With transition-state theory on r2SCAN+rVV10, we obtain for the etch step (*O)2Si(CH3)2 + H2O(g) → (*O)2Si(CH3)(OH) + CH4(g) (H2O replacing CH3) on a-SiO2 with a surface Si-CH3 concentration of 4.1 × 10¹⁴ cm⁻² (at the Si that starts bonded to O at 1.64, O at 1.65, C at 1.84 and C at 1.85 Å, whose 1.85 Å bond breaks, 1.45 nm² cell) (remark: this method missed its lab check on barriers; may include the release of crowding strain; one patch of a glass that a learned potential made; one site of one small amorphous model) a log10 of the reaction rate per free site in s⁻¹ from the gas phase at 1 Torr and 25 °C of -27.8, a log10 of the reaction rate per free site in s⁻¹ from the gas phase at 1 Torr and 250 °C of -15.0, a log10 of the reaction rate per free site in s⁻¹ from the gas phase at 1 Torr and 600 °C of -8.1, a common logarithm of the rate coefficient in s⁻¹ for crossing the barrier from the adsorbed state at 25 °C of -24.2, a common logarithm of the rate coefficient in s⁻¹ for crossing the barrier from the adsorbed state at 250 °C of -9.2 and a common logarithm of the rate coefficient in s⁻¹ for crossing the barrier from the adsorbed state at 600 °C of -1.3.